Calculated properties

Within r²SCAN, SnGe2Si in Cm (-1.5% uniaxial strain along [100]) (remark: doubtful: the gap is so narrow that the bands may be crossed or inverted) is found to have a computed lowest direct bandgap of 0.082 eV.
Within GGA-PBEsol, ScAlO3 in R3c is found to have a computed lowest direct bandgap of 4.848 eV.
Within GGA-PBE, HfZrGe2O8 in I-4 is found to have a computed lowest direct bandgap of 4.213 eV.
Within HSE, Cs3CuO in P63/mmc, hexagonal (-1% [1-100] uniaxial strain) is found to have a computed lowest direct bandgap of 2.459 eV.
Mg2TiSiO6 in R3, rhombohedral was studied in GW (G₀W₀@PBEsol), where its computed lowest direct bandgap equals 6.025 eV.
Nb2O5 in Pmmn, orthorhombic ((010) biaxial strain, ε = +2.25%) was studied in HSE06@PBE, where its computed lowest direct bandgap equals 5.024 eV. When unstrained Nb2O5 (orthorhombic, Pbam) is measured, the band gap is 3.5 eV.
Within HSE06@PBE, Mg2Te3O8 in C2/c, monoclinic is found to have a computed lowest direct bandgap of 4.832 eV.
A free-standing 2D crystal of ZrSnS4 (both in-plane lattice constants changed by -1%) was studied in GGA-PBE, where its computed lowest direct bandgap equals 0.878 eV.